| Compound | Space group | Case | Theory | Remark | Result |
|---|---|---|---|---|---|
| zincblende AlP | F4̄3m | (110) face, 5.8-Å-thick slab | DFT (LDA) | - | electron affinity 5.6 eV |
| α-Ga₂O₃ | - | substitutional Si on the Ga site, sublattice concentration 1/16 | DFT-PBEsol | - | substitution energy -0.3 eV |
| NbW₃S₈ | Cm | - | DFT (LDA) | doubtful: it includes the strain energy of another functional's geometry | formation energy -1.2 eV per atom |
| SrAlSi | P-6m2 | (11-20) surface, 10.6 Å film | r2SCAN+D4 | doubtful: it includes the strain energy of another functional's geometry | surface energy 1.0 J/m² |
| Pt₄SeS₅Te₂ | - | 2D slab | DFT (LDA) | - | computed band gap 0.3 eV |
| WMoS₄ | Pm | 2D slab, 2 monolayers | optB88-vdW | doubtful | ionization energy 5.6 eV |
| TiAl₄ | C2/m | (100) face, 10.8-Å-thick slab | DFT (LDA) | doubtful: it includes the strain energy of another functional's geometry | surface energy 1.6 J/m² |
| HfTiGeSi₃ | C2 | (100) face, 4.3-Å-thick slab | DFT-r2SCAN | - | surface energy 1.4 J/m² |
| MgPbO₂ | P4mm | - | PBE+D3(BJ) | - | formation energy -1.7 eV per atom |
| Sr₂HfTiO₆ | I4/m | substitutional N on the O site (6-fold site), sublattice concentration 1/18 | SevenNet-0+D3(BJ) (machine-learned potential) | - | substitution energy 4.9 eV |
| WNbS₂Se₂ | P3m1 | substitutional Sb on the S site (next to 3 W), sublattice concentration 1/8 | r2SCAN+D3(BJ)+SOC | doubtful: it includes the strain energy of another functional's geometry | substitution energy 2.6 eV |
| Mg2SnSiN4 | I-4 | (100) surface, 9.5 Å film | WC | - | electron affinity 5.1 eV |
| ScGa₂AlN₄ | P3m1 | neutral Ga antisite on the Sc site, 32-atom supercell, referenced to the pure elements | DFT-PBE | - | formation energy 2.2 eV |
| Ge2Si | C2/m | (100) surface, 18.0 Å film, hydrogen-capped | DFT-PBE | - | electron affinity 3.7 eV |
| In₂Ga₂Se₃Te | P3m1 | - | PBE+D3(BJ) | - | lattice constant a 3.979 Å; lattice constant c 16.36 Å |
| Ti₂Mo₂CN | I4̄m2 | neutral native Mo interstitial, 30-atom host supercell | DFT-PBEsol | - | density of states within about 0.4 eV of the Fermi level 0.601 states/eV per atom |
| Ru₂CoPtAl₄ | P4/mmm | (110) face, 4.2-Å-thick slab | DFT-PBEsol | - | work function 4.8 eV |
| strontianite (SrCO3) | Pnma | (001) surface, 16.8 Å film | HSE06@PBE | - | computed band gap 5.2 eV |
| InGa₃Sb₄ | P4̄3m | - | DFT (LDA) | - | volume 29 Å³ per atom |
| TeSe | P3₂21 | (0001) biaxial strain, ε∥ = +1.6% | PBE+D3(BJ) | - | lattice constant a 4.234 Å; lattice constant c 11.00 Å |
| HfTiN₂Cl₂ | P2₁/m | 2D slab, 2 monolayers | vdW-DF-cx | - | electron affinity 5.3 eV |
| Ge₂Si₃C₃Sn₂ | Cm | neutral vacant Sn site (4-fold site), 30-atom host supercell | DFT-PBE | - | density of states within about 0.4 eV of the Fermi level 0.279 states/eV per atom |
| Cd₂SbPS₆ | Cm | 2D slab, 1L nanosheet | PBE+D3(BJ) | - | cleavage energy 0.3 J/m² |
| SrGaAl2Si | P-3m1 | - | DFT-r2SCAN | doubtful: it includes the strain energy of another functional's geometry | formation energy -0.3 eV per atom |